Simulation summary

We ran r²SCAN on a tantalum-on-niobium substitution (Ta_Nb) in NbN (No. 187) (chemical potentials bounded by the elemental phases or spontaneous vacancy formation, competing compounds not considered) (remark: not checked against measurements) and found that its solution energy of Ta under Nb-rich conditions, relative to bulk Ta is -0.02 eV and its solution energy of Ta under N-rich conditions, relative to bulk Ta is -2.67 eV. We ran DD-r²SCAN on the complex formed by an oxygen interstitial defect and a scandium-on-silicon substitution (O_i–Sc_Si) in 4H-SiC (energetically preferred configuration in each charge state) (remark: not checked against measurements) and found that its lowest eigenvalue of the elastic dipole tensor in charge state 0 (positive for lattice expansion) is 10.7 eV, its middle principal value of the elastic dipole tensor Pij at q = 0 (positive = expands the crystal) is 26.8 eV and its largest principal value of the elastic dipole tensor in charge state 0 (positive for lattice expansion) is 45.3 eV. When a ruthenium-on-aluminum substitution (Ru_Al) in 2H-AlN (charge -1, spin 1, about C3v symmetry, nucleus: N with 3 Al at 1.86 Å and 1 Ru at 2.13 Å, 2.13 Å from the atom with the most spin) is calculated with PBEsol on HSE06 geometries (remark: the ground state is unsure), the isotropic part of the nitrogen-14 hyperfine tensor is -1.04 MHz, the ¹⁴N anisotropic hyperfine constant b (A∥ = a + 2b) is -0.54 MHz, the quadrupolar coupling constant CQ for nitrogen-14 is 1.94 MHz and the atomic spin population (Voronoi partitioning) is 0.022 electrons. When the complex formed by a vacant zinc site and a gallium-on-zinc substitution (Vac_Zn–Ga_Zn) in B4 ZnO (spin-polarized, total moment 2 μB at charge state +1 and 1 μB at charge state 0) is calculated with HISS (remark: such values missed their lab check), the vertical optical emission energy, conduction band to defect, charge +1 before capture is 1.41 eV, the vertical absorption energy for exciting an electron from the defect at charge 0 to the conduction band is 3.41 eV and the E_opt (vertical), hole photoionization to the valence band from charge +1 is 2.05 eV. When vacancy-compensated Mg-doped Hf0.25Zr0.75O2 (monoclinic, P21/c) with 3.12% Mg on cation sites and 1.56% vacancies on O sites (zero pressure, one Zr24Hf7MgO63 SQS) is calculated with LDA, the tr(ε^S)/3 (static, relative) is 18.7, the minimum principal value of the static relative permittivity tensor at fixed strain is 15.4, the median principal value of the static relative permittivity tensor, constant strain is 19.4 and the ε_max^S (static, largest principal value) is 21.2. We ran r²SCAN with a full core hole on the O atom (of those within 4 Å) whose 1s level changes most at an O vacancy (charge +2) in amorphous Ga-Zn mixed oxide with a molar Ga-to-Zn ratio of 5:1 (remark: such values missed their lab check; a learned potential made the glass; some sites include a lasting rearrangement of the glass) and found that its standard deviation (1σ) of the O K-edge absorption centroid shift over 35 sites is 0.31 eV, its mean O K-edge XAS centroid shift for the 6 sites bonded to 2 Ga and 1 Zn, relative to the same atom in the defect-free structure is 0.01 eV, its shift of the O K-edge absorption centroid relative to the same atom without the defect, mean over the 20 sites bonded to 3 Ga is -0.17 eV and its mean O K-edge XAS centroid shift for the 5 sites bonded to 3 Ga and 1 Zn, relative to the same atom in the defect-free structure is -0.07 eV. We ran PBEsol on the band of the Hf-Cl stretch of Cl bonded to Hf (one mode per cell) at the reacting site before the step (O)2HfCl2* + H2O → (O)2HfCl(OH)* + HCl (earlier: HfCl4 binds at O-H and loses Cl as HCl, then the grafted group loses Cl as HCl to another O-H) on amorphous SiO2 with 4.1 OH per nm² (1.5 nm² cell) (remark: one small patch, and a learned potential made the glass) and found that its mean bond distance of the stretching bonds is 2.305 angstrom. We ran r²SCAN-D4/SMD//B3LYP-D4 on the aqueous cleavage of the W-O bond of WO2(OH)-OWO2OH (a cluster model of WO3) by HBr (3 further explicit waters, etchant at 1 mol/L, its parts already together, an alternative to the lowest path found, a path on which the metal first binds the new group) (remark: this method missed its lab check; the metal has fewer neighbors than in many solids, so may react far more easily than its film; the metal may hold too few waters; ωB97M-V's barriers on metals are below measured ones; forms with a further bridge, which can be much lower, were left out) and found that its maximum Gibbs energy rise from the reactants or any minimum to a later transition state at 25 °C is 56.3 kJ mol⁻¹. We ran r²SCAN+rVV10 on initially bare α-Al2O3(1-102), after replacing 4.1 O per nm² by S (1.22 nm² surface cell) and found that its back-bond scission count per cell is 0. We ran HSE06 on the complex formed by a vacant oxygen site and a zinc-on-gallium antisite (Vac_O–Zn_Ga) in InGaZnO4 (No. 10) (Ga and Zn ordered in rows, charge 0, spin 1/2, on the O site with 2 Ga and 2 Zn at a mean 1.99 Å, about Cs symmetry, nucleus: O with 1 Zn at 1.97 Å and 3 In at 2.17 to 2.18 Å, 1.97 Å from the atom with the most spin, mean of 2 alike) (remark: this charge is never the stable one) and found that its ¹⁷O HFC principal value Aii (lowest in magnitude) is -42.4 MHz, its principal component of A(¹⁷O) with the second-largest magnitude is -42.5 MHz, its principal component of A(¹⁷O) with the largest absolute value is -57.0 MHz and its core contribution to the ¹⁷O Fermi contact term is 3.17 MHz. When gaseous Bi2F10 in the saturated vapor over solid BiF5 (chain structure, space group I4/m, 1 formula unit per primitive cell) is calculated with r²SCAN-D4//rev-vdW-DF2 (remark: the same calculation in rev-vdW-DF2 missed its lab check on differences between like compounds; melting and decomposition are ignored; the crystal's bond lengths may be wrong, to judge by measurements), the amount fraction at the temperature at which the equilibrium vapour pressure is 1 Torr is 0.93. We ran r²SCAN on Sn substituted at the Ru position in non-crystalline Ru72B28 (arithmetic mean over sites) (remark: not checked against measurements; a learned potential made the glass; some hops differ from the host atom's; sites were chosen for an easy hop of the host's atom) and found that its dopant–vacancy pair binding energy, adjacent Ru vacancy, positive if attractive is 0.46 eV. When Mo2C (No. 60) (ζ-Fe2N prototype, lattice axes ordered a < c < b, tensile loading along [100], transverse and shear stresses relaxed) is calculated with r²SCAN, the true tensile stress at 1% strain is 3.21 GPa, the true tensile stress at 2.5% strain is 7.47 GPa, the true tensile stress at 5% strain is 13.2 GPa, the true tensile stress at 7.5% strain is 17.8 GPa, the true tensile stress at 10% strain is 21.1 GPa and the true tensile stress at 12.5% strain is 23.3 GPa. We ran r²SCAN ΔSCF on r²SCAN+rVV10 geometries on a Zr atom (bonded to 4 N, and to 2 Ge of the surface) of intact adsorbed Zr(NMe2)4 on clean Ge(100)-p(2×2) with buckled dimers (θ = 0.78 nm⁻²) (remark: not checked against measurements; less sure for a transition metal in a compound) and found that its initial-state part of the Zr 3d5/2 shift (relative to Zr bonded to 4 N in gaseous Zr(NMe2)4) is 2.75 eV. When HF-induced Ge-Ge bond breaking in Ge(GeH3)(OH)2-GeH3 (a germanium cluster model) in water (microsolvated by 4 extra waters, 1 mol/L etchant, associative route) is calculated with PBE0-D3(BJ)/SMD//B3LYP-D4 (remark: this method missed its lab check; ωB97M-V's barriers for Ge and SiGe are far above those from measured etch rates), the maximum Gibbs energy rise from the reactants or any minimum to a later transition state at 25 °C is 129.4 kJ mol⁻¹ and the log10 of the Eyring rate constant per bond (s⁻¹) at 25 °C and 1 M etchant is -9.9. We ran r²SCAN+rVV10 on an O vacancy near the interface of amorphous SiO2 on one-layer MoS2 (6.1 Å from interface 1 in a-SiO2, coordinated by 2 Si) (remark: one site in one model; the same calculation in HSE06 missed its lab check) and found that its ε(+2/0) − E_VBM (monolayer MoS2) is 0.06 eV. When an O atom (bonded to 1 Si at 1.62 Å and 2 In at 2.04 to 2.36 Å; 3.1 Å from the defect's centre; 0.5 Å into the amorphous InGaZnO4 from the interface) at an O vacancy with added 2 H (charge +2; 1.1 Å into the amorphous SiO2 from the interface) in a stack of a-SiO2/a-InGaZnO4 stack (model 2) is calculated with PBEsol ΔSCF on HSE06 geometries (remark: atoms' shifts narrowly missed their lab check; one small model of the interface), the O 1s binding energy shift relative to the average inside the defect-free amorphous InGaZnO4 is 1.66 eV, the O 1s ΔBE (initial-state part, ref. mean BE inside a-InGaZnO4 without the defect) is 0.95 eV and the ΔBE(O 1s), final-state component, w.r.t. avg. BE inside defect-free a-InGaZnO4 is 0.71 eV. We ran optB86b-vdW on r²SCAN geometries on vacancy-mediated migration of indium in NiAl (No. 221) (In_Ni + V_Ni start, lowest-energy pair with In on the Al site, rich limits from the elemental phases or spontaneous vacancy formation, competing phases ignored) (remark: the same calculation in r2SCAN missed its lab check; an upper bound; diffusion in real samples may be far faster) and found that its Q with thermal equilibrium vacancies (Ni-rich limit) is 3.19 eV and its Q with thermal equilibrium vacancies (Al-rich limit) is 2.13 eV. We ran BEEF-vdW on rev-vdW-DF2 geometries on an ordered monolayer of the alcohol C10H5F17O (R-OH → RO* + H*, R = 1H,1H,2H,2H-perfluorodecyl, H* on a surface anion) on bare tetragonal SrTiO3(001), TiO2-ended (coverage 3.3 molecules nm⁻², 1 per surface cell) (remark: this kind of calculation missed its lab check; such changes were mostly too negative) and found that its vacuum level shift ΔE_vac on coating, excluding band bending is 0.54 eV. When Li on C's site in C (Fd-3m) (charge +1, spin 1, about C3v symmetry, nucleus: C with 3 C at 1.47 to 1.52 Å and 1 Li at 1.73 Å, with the most spin, mean of 3 alike) is calculated with r²SCAN on HSE06 geometries (remark: may be spin-contaminated; in a test radical the isotropic part was over 25% off the all-electron value), the carbon-13 contact hyperfine coupling is 58.7 MHz and the dipolar ¹³C hyperfine coupling constant T (A∥ = a_iso + 2T) is 31.6 MHz. When F on O's site next to La on Zr's site in ZrSiO4 (I41/amd) (charge +1, spin 1/2, about C1 symmetry, nucleus: Zr with 8 O at 2.05 to 2.31 Å, 2.11 Å from the atom with the most spin) is calculated with DD-PBE0 on HSE06 geometries (remark: the defect's images may have set the spin's place; the isotropic part is numerically unsure by about 3 MHz; the isotropic part lacks core polarization), the isotropic hyperfine parameter a for zirconium-91 is 11.2 MHz. We ran r²SCAN ΔSCF on r²SCAN+rVV10 geometries on a surface Zr atom (bonded to 6 O, and to O of the adsorbate; 1.1 Å below the adsorbate-free surface's top heavy atom) beside reacted MeOH (split into CH3O (on Zr) and H (on O)) on clean m-ZrO2(001) (θ = 0.93 nm⁻²) (remark: its lab check passed, but had no case like this; the surface is metastable, as it has a lower form; other products may be lower; less sure for a transition metal in a compound) and found that its XPS chemical shift of Zr 3d5/2 from the substrate component is 0.34 eV, its initial-state Zr 3d5/2 chemical shift referenced to the substrate signal is 0.24 eV and its ΔBE_final(Zr 3d5/2) vs. substrate peak is 0.10 eV. When the complex formed by a vacant indium site and a nitrogen-on-oxygen substitution (Vac_In–N_O) in bixbyite In2O3 (In site, CN = 6 (O), d_avg = 2.19 Å, M = 1 μB (q = +3), 0 μB (q = +2)) is calculated with HISS (remark: it has rearranged away from the named sites; one charge is never the lowest (negative U); the same atoms are lower as another defect; such values missed their lab check), the vertical optical emission energy, conduction band to defect, charge +3 before capture is 1.50 eV. When Cu(hfac)(vtms) adsorbed on Al/Cu-terminated η2-CuAl(001) (axes b < c < a) (hfac: hexafluoroacetylacetonate, vtms: vinyltrimethylsilane, SiC5H12) is calculated with detailed balance with unit sticking on rev-vdW-DF2 (remark: this method missed its lab check on binding energies), the log10 of the desorption rate constant in s⁻¹ at 200 °C is -19.8, the log10 of the desorption rate constant in s⁻¹ at 300 °C is -13.0 and the log10 of the desorption rate constant in s⁻¹ at 400 °C is -8.3. When a suspended (0001)-oriented film, 3.1 nm in thickness, of Al3Ir (No. 194) (N = 24 atomic layers, both surfaces ending in Al, truncated 1.32 Å above the next Al/Ir plane, T = 300 K, J ∥ [11-20], atomic-sphere-projected weights) is calculated with r²SCAN (remark: magnetic here, unlike the bulk, perhaps spuriously), the G_layer/G_total (ballistic, layer 7 from the top, Al) is 0.7 %, the ballistic conductance projected onto layer 8 from the top (Al + Ir), normalized to the total is 8.1 %, the G_layer/G_total (ballistic, layer 9 from the top, Al) is 0.9 %, the G_layer/G_total (ballistic, layer 10 from the top, Al) is 0.9 %, the ballistic conductance projected onto layer 11 from the top (Al + Ir), normalized to the total is 9.1 % and the G_layer/G_total (ballistic, layer 12 from the top, Al) is 1.0 %. We ran r²SCAN on an extra Bi atom in amorphous Ti37Al27C36 (relaxed from the largest voids, mean over sites) (remark: a learned potential made the glass) and found that its magnetic moment on Bi at the transition state for the lowest-energy-barrier hop is 0 Bohr magnetons and its distance from Bi to its nearest atom at the easiest hop's saddle is 2.63 angstrom. When Al(N(CH3)2)I2 adsorbed on Al-terminated D0₂₃-ZrAl3(110) is calculated with optB88-vdW//rev-vdW-DF2 (remark: the same calculation in rev-vdW-DF2 missed its lab check; some starts fell apart, so it may be short-lived), the Ead (negative = bound) is -2.81 eV and the energy of formation from Al(s), CH4(g), NH3(g), HI(g) and H2(g) is -3.40 eV. When diffusion of the pair of substitutional Ti and a vacancy on Al sites along the coincidence interface of Al3Sc(111) with O-terminated α-quartz SiO2(0001) (lattices matched 3:4 by surface cells, in-plane rotation 30°, SiO2 lattice strained to fit by 1.7% and 1.7%) is calculated with r²SCAN (remark: this method missed its lab check; an idealized interface; not relaxed in its magnetic state; a lower structure may exist), the segregation energy relative to the same defect in bulk Al3Sc (negative = favourable) is -2.36 eV. When the etch step (*Ge)GeCl3 → *GeCl + GeCl2(g) (GeCl2 leaving; once the site has reacted with 2 HCl) on Si0.5Ge0.5(100)-(2×1), with one Cl on each dimer atom (at the Ge that starts bonded to Cl at 2.15, Cl at 2.15, Cl at 2.16 and Ge at 2.49 Å, whose 2.15 Å bond breaks, whose 2.49 Å bond breaks, 1.22 nm² cell) is calculated with rev-vdW-DF2//r²SCAN+rVV10 (remark: r2SCAN+rVV10 missed its lab check on desorption; includes the strain of a crowded layer; may include the relief of strain in an etched pit; one random arrangement of the alloy), the energy change on reaction to the separated products is 0.31 eV and the desorption energy E_des of the volatile product is 0.39 eV. We ran PW6B95-D3(BJ)//ωB97X-D3(BJ) on the reactant complex of the gas-phase ligand exchange IrH3F3 + AlH3 → IrH4F2 + AlH2F (quartet) (remark: not checked against measurements; a species has a lower, rearranged form; strong spin-orbit coupling is left out; a species is a high-lying quartet, not what would really form) and found that its enthalpy relative to the separated reactants at 298 K is -275.9 kJ mol⁻¹. We ran HSE06 on r²SCAN geometries on an O atom (bonded to 2 In and 1 Ga; 3.80 Å from the defect) at interstitial H (charge +1; as a hydroxyl; nearest metals Ga at 2.3 Å, Ga at 2.6 Å, In at 2.7 Å, Zn at 3.0 Å and Ga at 3.2 Å) in non-crystalline In–Ga–Zn oxide with [In]:[Ga]:[Zn] = 1:4:1 (remark: such values missed their lab check; a learned potential made the glass) and found that its ¹⁷O QCC (C_Q) is 6.06 MHz. When gaseous WCl2F4 is calculated with ωB97X-D3(BJ), the electric dipole magnitude is 0.00 D.